First-principles data

monoclinic ZrO2 [P21/c], Nb on Zr's site, charge 0, spin 1/2, about C1 symmetry, nucleus: Zr with 7 O at 2.04 to 2.28 Å, 3.32 Å from the atom with the most spin | HSE06 (remark: not checked against measurements) | e²qQ/h (⁹¹Zr): -23.0 MHz | η_EFG: 0.11